First-principles data

tetragonal In₂Ba₃O₆ (I4/mmm) was studied in optB88-vdW, where its hole effective mass (harmonic mean over directions) equals 1.003 m0.